Computed values

DFT (r2SCAN) run on Au4Cd3Zr2 (#12) finished: theoretical bandgap energy = 0.00 eV